Computed values

## amorphous In-Zn mixed oxide with a molar In-to-Zn ratio of 1:5, Zn atom (neighbours O at 1.94, 1.97 and 1.97 Å; H at 1.69 Å; nearest metal Zn at 2.90 Å; 1.69 Å from the defect) at two interstitial H from a split H2 (charge 0; as one H on metal and a hydroxyl; the metals nearest to either H are Zn at 1.7 Å, Zn at 1.7 Å, Zn at 2.3 Å, Zn at 2.4 Å and Zn at 2.6 Å)
DFT-r2SCAN results
remark: not checked against measurements; a learned potential made the glass; with the core hole its sign may differ
initial-state Zn 1s core-level shift (CLS) from the mean Zn binding energy in the defect-free film: 0.36 eV
defect-induced initial-state shift in the Zn 1s binding energy of the same atom: 0.23 eV

## amorphous In-Zn mixed oxide with a molar In-to-Zn ratio of 1:2, Zn atom (with a share of the trapped electrons; neighbours O at 1.90, 1.93, 1.96 and 2.20 Å; nearest metal Zn at 2.92 Å; 2.23 Å from the defect) at an O vacancy (charge 0; the missing O was bonded to 2 In and 2 Zn; nearest metals Zn at 2.1 Å, Zn at 2.2 Å, In at 2.3 Å, In at 2.6 Å and Zn at 3.3 Å)
DFT-r2SCAN results
remark: not checked against measurements; a learned potential made the glass; with the core hole its sign may differ
initial-state Zn 1s core-level shift (CLS) from the mean Zn binding energy in the defect-free film: 0.17 eV
defect-induced initial-state shift in the Zn 1s binding energy of the same atom: 0.29 eV